Calculations on CsTa3Se6 (P-62m, hexagonal) with PBE yield a ρ of 6.42 g/cm³, an energy above the convex hull of competing phases of -95 meV/atom, a cohesive energy of the solid of 5.07 eV atom⁻¹ and a DOS at the Fermi level of 0.55 per eV per atom.